With DFT (r2SCAN), we obtain for Ca3 Cu2 Sn4 [C2/m, #12] an average Bader charge of Ca of 1.36 e, an average Bader charge of Cu of -0.38 e and an average Bader charge of Sn of -0.83 e.